Hg4Se3Te (R3m), (0001)-plane biaxial strain: +1% by CHGNet 0.3.0 (machine-learned potential) -> atomic volume 32.2 Å^3/atom
MgC2 (P42/mnm), -0.8% biaxial strain in the (001) plane by DFT (PBEsol) -> strong-absorption onset (α = 10 μm⁻¹) 4.505 eV, reflectance (589 nm) 15.90 %, refractive index at a wavelength of 589 nm 2.326, extinction coefficient k at 589 nm 0.000, refractive index at a wavelength of 193 nm 1.709, extinction coefficient k at 193 nm 2.068
C4H4Br2 (P-1), on the lattice of C4H4I2 by rVV10 -> directionally averaged hole effective mass (harmonic mean) 3.755 mₑ
In4BAs3Sb2 (R3m), (11-20)-plane biaxial strain: +0.5% by BEEF-vdW -> atomic volume 29.5 Å^3/atom